DFT results

the reaction CCHCCHCHCC* → CHCCHCHCC* + C* on Ru(10-11)
functional: harmonic transition-state theory on rev-vdW-DF2
remark: this method missed its lab check on barriers
log10 of the rate constant of the forward reaction in s⁻¹ at 200 °C: 3.9
log10 of the rate constant of the forward reaction in s⁻¹ at 300 °C: 5.6
log10 of the rate constant of the forward reaction in s⁻¹ at 400 °C: 6.8
log10 of the reverse rate coefficient in s⁻¹ per surface site at 300 °C, for unit coverages of the reacting species: -0.9

elementary step Rh(C2H4)2* + * → Rh(C2H4)* + C2H4* on Rh(211)
functional: harmonic transition-state theory on RPBE//rev-vdW-DF2
remark: a pose with a barely broken bond is lower; the barrier may be too low, as DFT didn't follow the whole path; an earlier saddle may be higher
log10 of the rate constant of the forward reaction in s⁻¹ at 200 °C: 7.1
log10 of the rate constant of the forward reaction in s⁻¹ at 300 °C: 8.1
log10 of the rate constant of the forward reaction in s⁻¹ at 400 °C: 8.7

HCOOH* → CHOH* + O* on Mo(110) precovered with 5.3 Br/nm², cell cross-section 1.12 nm^2
functional: harmonic transition-state theory on RPBE//rev-vdW-DF2
remark: the layer rearranges into a higher form than its reference, and a lower one may exist; the barrier may be too high, as the path starts above the reactants' lowest state; the reactant is unbound in this method, so this means little
log10 of the rate constant of the forward reaction in s⁻¹ at 200 °C: 10.3
log10 of the rate constant of the forward reaction in s⁻¹ at 300 °C: 10.8
log10 of the rate constant of the forward reaction in s⁻¹ at 400 °C: 11.2

dissociation of adsorbed CF3C(O)O into adsorbed CF3CO and O on Ir(211)
functional: harmonic transition-state theory on r²SCAN+rVV10//rev-vdW-DF2
remark: the same calculation in rev-vdW-DF2 missed its lab check on barriers
log10 of the rate constant of the forward reaction in s⁻¹ at 200 °C: 0.3
log10 of the rate constant of the forward reaction in s⁻¹ at 300 °C: 2.4
log10 of the rate constant of the forward reaction in s⁻¹ at 400 °C: 3.9
log10 of the reverse rate coefficient in s⁻¹ per surface site at 300 °C, for unit coverages of the reacting species: 0.1

decomposition of CH3OH* into CH3* + OH* on the Si-terminated (021) facet of TiSi2 in the C49 structure (cell axes a < c < b)
functional: harmonic transition-state theory on rev-vdW-DF2
remark: this method missed its lab check on barriers; a structure isn't fully relaxed; a lower path, on which other bonds change too, may exist
log10 of the rate constant of the forward reaction in s⁻¹ at 200 °C: 7.1
log10 of the rate constant of the forward reaction in s⁻¹ at 300 °C: 8.2
log10 of the rate constant of the forward reaction in s⁻¹ at 400 °C: 9.0
log10 of the reverse rate coefficient in s⁻¹ per surface site at 300 °C, for unit coverages of the reacting species: -11.0
log10 of the reactive sticking probability at 300 °C: -3.7